Computed values

DFT-r2SCAN gives ZnCuAgGeTe4 (space group I-4, No. 82) ((001) biaxial strain, ε = +2%) a theoretical VBM–CBM gap of 0.0 eV.

rVV10 gives C8H28F6N2O4V2 (space group P-1, No. 2) (pressure: 2 GPa) a volume per atom of 8 Å³ per atom.

DFT-PBEsol gives Al2Mn3PdZr2 (space group P3m1, No. 156) ((10-10) biaxial strain, ε = +0.8%) a c-axis lattice parameter of 8.225 Å, a mass density of 6.533 g cm⁻³, an average distance from each atom to its closest neighbor of 2.553 Å, a shortest center-to-vertex distance in the Pd coordination polyhedron of 2.543 Å, a d_max from Pd to its first coordination shell of 2.870 Å and a relative change in the (10-10) interplanar spacing of -0.765 %.

DFT-PBEsol gives CuIr6Fe (space group P4/mmm, No. 123) (uniaxial [110] strain of -3.6%) a density of electronic states g(E) within roughly 0.2 eV on either side of the Fermi level of 1.311 states/eV per atom, an electron spin polarization in an energy window around EF of 17.88 %, a maximum local spin moment of 2.247 Bohr magnetons, a strain energy of 26.23 meV atom⁻¹ and a uniaxial stress σ (positive in tension) of -18.00 GPa.

SCAN+rVV10 predicts that Mo3TaS5Te3 (space group P3m1, No. 156) has a volume per atom of 21 Å³ per atom.

WC gives AlGaRh2Ta2 (space group P-6m2, No. 187) a density of electronic states g(E) within roughly 0.2 eV on either side of the Fermi level of 0.527 states/eV per atom.

DFT-r2SCAN predicts that Ba2CuAgSb2 (space group P-6m2) (-1% uniaxial strain along [11-20]) has a c-axis lattice parameter of 9.460 Å, a mass density of 6.254 g cm⁻³, an average distance from each atom to its closest neighbor of 3.012 Å, a shortest center-to-vertex distance in the Ag coordination polyhedron of 2.726 Å, a d_max from Ag to its first coordination shell of 2.735 Å and an average Poisson strain of 0.273 %.

PET-OMat-S (machine-learned potential) predicts that GaLu2Si2 (space group Immm, No. 71) has a min. optical phonon freq. at Γ (imag. as negative) of 93.60 cm-1.

DFT-r2SCAN predicts that AlGa3NAs3 (space group P3m1, No. 156) has a volume per atom of 20 Å³ per atom.

rVV10 gives Fe2Sb3 (space group R-3c, No. 167) ((0001) biaxial strain, ε = -0.75%) (remark: doubtful) a volume per atom of 20 Å³ per atom.

vdW-DF3-opt2 gives Pb2TlF5 (space group I4/mmm, No. 139) (in the unit cell of CsPb2F5) a bulk modulus B of 25 GPa.

HSE06+D3 predicts that SiNH6F (space group R3m, No. 160) has a theoretical Eg (direct) of 6.641 eV and a median optical transition energy of 12.06 eV.

r2SCAN+rVV10 gives SbMnSe5 (space group P21/m, No. 11) a magnetic moment of 0.5 μB per atom.

DFT-PBEsol predicts that CrTa2Se4 (space group C2/m) (on the lattice of HfTa2Se4) has a magnetic moment of 0.5 μB per atom.

r2SCAN+rVV10 predicts that InNi2PdSb (space group P3m1, No. 156) has a formation energy from the elements of -0.3 eV per atom.

DFT-r2SCAN gives InPdZrLi (space group P4/nmm, No. 129) (in the unit cell of LiZrNiIn) an average distance from each atom to its closest neighbor of 2.699 Å and an average distance from the Pd site to its 14 nearest neighbors of 2.999 Å.